{"compound": "Li₂TeO₃", "space_group": "C2/c", "system": "two-dimensional (2D) nanosheet, thickness of 2 layers", "method": "PBE+D3(BJ)", "energy of cleavage [J/m²]": 0.44}
{"compound": "SnGe₂Si₂₁", "space_group": "Cm", "method": "PBEsol", "remark": "doubtful: the gap is so narrow that the bands may be inverted", "electron effective mass [mₑ]": 0.29}
{"compound": "2H-MoS2", "space_group": "P63/mmc", "method": "PBE+D3(BJ)", "a-axis lattice constant [Å]": 3.149, "c-axis lattice parameter [Å]": 12.08, "lab value": "a = 3.16, c = 12.29 Å (hexagonal)"}
{"compound": "FeB-type HfSi", "space_group": "Pnma", "system": "(010) surface, 5.6 Å film", "method": "PBE", "computed energy band gap [eV]": 0.00}
{"compound": "luzonite AlGa₃As₄", "method": "PBEsol", "birefringence n∥ − n⊥ relative to the optic axis": 0.000}
{"compound": "CdHgZnS3", "space_group": "P3m1", "system": "neutral S vacancy (next to 3 Cd and 1 Hg), under +2% of biaxial strain in the (0001) plane (on the ordered crystal's own axes), 24-atom cell", "method": "HSE06@PBE", "computed widest band gap in the vicinity of the Fermi level [eV]": 1.915, "computed energy of the lowest unoccupied state relative to the highest occupied state [eV]": 1.915}
{"compound": "1T-TiSe₂", "system": "S atom occupying a Se lattice site, 1 out of 18", "method": "r2SCAN+D3(BJ)", "substitutional energy [eV]": -0.40}
{"compound": "Li₂ZrN₂", "space_group": "P3̄m1", "system": "neutral Zr vacancy, periodic cell with 45 atoms", "method": "HSE06", "remark": "doubtful: the moment doesn't fit the electron count, so bands are partly filled on this k-mesh", "computed widest band gap in the vicinity of the Fermi level [eV]": 1.843, "computed energy of the lowest unoccupied state relative to the highest occupied state [eV]": 0.000, "net spin magnetic moment per cell [μ_B]": 3.75, "largest local spin magnetic moment μ_spin [μ_B]": 0.387}
{"compound": "(100) Ga₂AlSb₃ surface", "space_group": "Imm2", "system": "6.6 Å thin film", "method": "PBE", "surface energy γ [J/m²]": 0.51}
{"compound": "(112̄0) Pb₃SSeTe surface", "space_group": "P3m1", "system": "6.4 Å thin film", "method": "HSE06@PBE", "computed minimum direct band gap [eV]": 1.147}
{"compound": "(112̄0) CdZnSe₂ surface", "space_group": "R3m", "system": "4.1 Å thin film", "method": "PET-OMat-S (machine-learned potential)", "surface energy γ [J/m²]": 0.20}
{"compound": "Ru2RhNiAl4", "space_group": "R-3m", "method": "revPBE", "electronic DOS in a window of about ±0.4 eV centered on the Fermi energy [states/eV per atom]": 0.222}
{"compound": "InGa₃P₃As", "space_group": "P1", "method": "revTPSS", "mh* (harmonic average over directions) [mₑ]": 0.171}
{"compound": "TiSn₃S₇Se", "space_group": "Cm", "method": "r²SCAN", "a-axis lattice constant [Å]": 12.56, "b-axis lattice constant [Å]": 7.452, "c-axis lattice parameter [Å]": 7.242}
{"compound": "MoW₂N₃", "space_group": "P31c", "system": "vanadium atom occupying a W lattice site (site 1 of 2), 1 out of 12", "method": "r²SCAN", "electronic DOS in a window of about ±0.4 eV centered on the Fermi energy [states/eV per atom]": 0.524}
{"compound": "CaYScTe₂Se₂", "space_group": "P2/m", "method": "PBE", "mh* (harmonic average over directions) [mₑ]": 0.275}
{"compound": "MnFeNi2", "space_group": "Pmmm", "system": "(110) surface, 6.0 Å film", "method": "PBEsol", "remark": "not the ground state", "magnetic moment [μB per atom]": 1.80}
{"compound": "Si₂N₂O", "system": "thin film exposing the (010) face, about 8 Å thick, with antimony in place of the outermost nitrogen", "method": "r2SCAN+D3(BJ)", "IP [eV]": 4.40}
{"compound": "LiMg₃Ag₄", "space_group": "Im3̄m", "method": "PBE", "electronic DOS in a window of about ±0.4 eV centered on the Fermi energy [states/eV per atom]": 0.310}
{"compound": "Cs2PtC2", "space_group": "P-3m1", "system": "neutral Cs vacancy, 30-atom cell, from the pure elements", "method": "PBE", "remark": "doubtful: it includes the strain energy of another functional's geometry", "E_f [eV]": 1.32}
{"compound": "Ru2Al3", "space_group": "I4/mmm", "system": "Ga substituting for Al (next to 9 Al and 5 Ru), 16.7% Ga", "method": "RPBE", "electronic DOS in a window of about ±0.4 eV centered on the Fermi energy [states/eV per atom]": 0.356}
{"compound": "(100) HfCoNiSi₂ surface", "space_group": "I4̄m2", "system": "7.5 Å thin film", "method": "WC", "remark": "doubtful: it includes the strain energy of another functional's geometry", "surface energy γ [J/m²]": 2.50}
{"compound": "(101̄0) lonsdaleite Si surface", "system": "H-terminated 10.0 Å slab", "method": "revTPSS", "remark": "doubtful: it includes the strain energy of another functional's geometry", "surface energy referenced to the bulk and molecular H₂ [J/m²]": 0.111}
{"compound": "Zn₃S₂Se", "space_group": "Cm", "method": "PBE", "enthalpy of formation [eV/atom]": -0.76}
{"compound": "GeHfSiN₄", "space_group": "P2₁/m", "method": "PBEsol", "calculated density [g/cm^3]": 6.192, "nearest-neighbor distance averaged over all atoms [Å]": 1.815, "a-axis lattice constant [Å]": 7.868, "b-axis lattice constant [Å]": 3.119, "c-axis lattice parameter [Å]": 8.033, "cell angle beta (conventional cell) [degrees]": 114.2}
{"compound": "SrGaAl₂Si", "space_group": "P3̄m1", "method": "PET-MAD-S 1.6 (machine-learned potential)", "enthalpy of formation [eV/atom]": -0.28}
{"compound": "PbGe₇", "space_group": "P3m1", "method": "PBEsol", "electronic DOS in a window of about ±0.4 eV centered on the Fermi energy [states/eV per atom]": 0.153}
{"compound": "(101̄0) 6H-ZnS surface", "space_group": "P6₃mc", "system": "7.8 Å thin film", "method": "PET-MAD-S 1.6+D3(BJ) (machine-learned potential)", "surface energy γ [J/m²]": 1.07}
{"compound": "Bi₂Sb₂SeTe₅", "system": "Sn atom occupying a Sb lattice site in a sheet, 1 out of 4", "method": "r2SCAN+rVV10", "remark": "doubtful: it includes the strain energy of another functional's geometry", "substitutional energy [eV]": -0.01}
{"compound": "(0001) hcp Ag surface", "system": "9.7 Å thin film", "method": "PBE", "computed energy band gap [eV]": 0.00, "lab value": "bulk Ag (Fm-3m): band gap 0 eV (a metal, no gap)"}
{"compound": "Cu₂InAl₃", "space_group": "Fmm2", "method": "PBE", "V/N [A^3/atom]": 16.3}
{"compound": "Cs4Br3Cl", "space_group": "Im-3m", "method": "PBEsol", "enthalpy of formation [eV/atom]": -1.92}